compound, system, method, remark, core-level Zr 3d binding-energy shift (relative to Zr on Hf's site at charge 0) [eV]
baddeleyite-type HfO2, "lithium-zirconium pair (Li_i–Zr_Hf), charge +1, atom: Zr with 7 O at 2.06 to 2.25 Å, part of the defect", PBEsol ΔSCF on r2SCAN geometries, "such values missed their lab check, which had only other elements", 0.25